Computed values

WBi$_{2}$Ba$_{3}$O$_{9}$ [P$\bar{3}$c1] | DFT-r2SCAN | tungsten 5d occupation number per atom 3.0 | normalized first moment of the occupied W 5d projected density of states about the VBM -5.15 eV | oxygen 2p occupation number per atom 5.1 | normalized first moment of the occupied O 2p projected density of states about the VBM -3.10 eV
Ba$_{3}$SeS$_{2}$ [C2/c] | r²SCAN+rVV10 | elastic constant C$_{46}$ 11.9 GPa
LaYSb2 [R-3m] | r²SCAN+rVV10 | lanthanum 5d density of states at the Fermi energy per eV per lanthanum atom 0.11 | lanthanum 4f density of states at the Fermi energy per eV per lanthanum atom 0.027 | yttrium 4d density of states at the Fermi energy per eV per yttrium atom 0.094 | antimony 5s density of states at the Fermi energy per eV per antimony atom 0.00 | antimony 5p density of states at the Fermi energy per eV per antimony atom 0.081
Fr$_{2}$Se$_{2}$O$_{5}$ [Cm] | r²SCAN+rVV10 | minimum selenium–oxygen bond distance d$_{min}$ 1.66 Å | minimum francium–oxygen bond distance d$_{min}$ 3.07 Å
C$_{7}$H$_{20}$ClO$_{2}$PSi$_{2}$ [P$\bar{1}$] | r²SCAN+rVV10 | hole effective mass along a direction 6° from [1$\bar{1}$0] 2.9 mₑ | hole effective mass along a direction 8° from [101] 17 mₑ | hole effective mass along a direction 25° from [11$\bar{1}$] 47 mₑ
InVCl2F [P4/mmm] | DFT-HSE06 | theoretical minimum vertical gap between the valence and conduction bands 2.25 eV
CuNiMnTe3 [P21/m] | r²SCAN+rVV10 | heat of formation -0.24 eV per atom
Ga$_{2}$Mn$_{3}$Br$_{8}$ [C2/m] | r²SCAN+U+rVV10 shifted to the HSE06 gap | direct absorption onset at α = 1 μm⁻¹ 4.00 eV | theoretical excess of the optical onset over the energy gap 0.16 eV | direct absorption onset at α = 10 μm⁻¹ 4.26 eV | direct optical absorption coefficient α at λ = 589 nm 0.00 per μm | ideal solar cell efficiency for a 0.5 μm thick absorber with direct absorption only 0.0 %